First-principles data

| Compound | Space group | System | Theory | Median phonon mean free path for heat conduction [nm] | v_median of heat-carrying phonons [km/s] | Median relaxation time τ of the heat carriers [ps] |
|---|---|---|---|---|---|---|
| rhombohedral Sc2Zn2O5 | R3m | absolute temperature 600 K | r²SCAN | 13 | 3.2 | 4.6 |